Within r2SCAN+rVV10, the (01-12) facet of CdI2-type magnesium diiodide is found to have a surface energy of 0.2 J/m2.

Within r2SCAN+rVV10, Na₂PdCl₄ (disodium tetrachloropalladate) [P2₁/c, no. 14] is found to have a density of 3.13 g/cm³, an energy above competing phases of 32 meV/atom and a cohesive energy of 3.21 eV/atom.

Within DFT (r2SCAN), BaEuF4 [R-3m] is found to have a density of 5.61 g/cm³, an energy above competing phases of 15 meV/atom and a cohesive energy of 5.41 eV/atom.

In the lab, CdIn2Se4 (I-4) shows a band gap of 1.3 eV (β, indirect, absorption edge). beta-cadmium indium selenide [I-4, no. 82] was studied in hybrid DFT (HSE06), where its theoretical band gap equals 1.9 eV.